Computed values

crystal & symmetry & functional & formation energy [eV/atom] \\
\hline
In2GaAs3 & Cc & PBE & -0.26 \\